At the HSE06 hybrid DFT level, the (100) surface of Mo3Bi10O24 (C2) (O termination above Bi and O, from the bulk band edges) shows an electron affinity χ of 3.17 eV.

At the r2SCAN+rVV10 level, the (001) surface of ordered Mg0.2Cd0.8Te (I-4m2) (half a plane of Cd termination above Te, Cd, Te, Cd, Te and Mg, from the bulk band edges) shows an electron affinity χ of 3.93 eV.

According to r2SCAN meta-GGA, the (001) surface of Y2CaO4 (Pnma) (O termination above O and Ca, from the bulk band edges) has an electron affinity χ of 1.82 eV.

According to HSE06 hybrid DFT, the (1-11) surface of SnAu2F8 (P-1) (F termination above F and AuF, from the bulk band edges) has an electron affinity χ of 6.55 eV.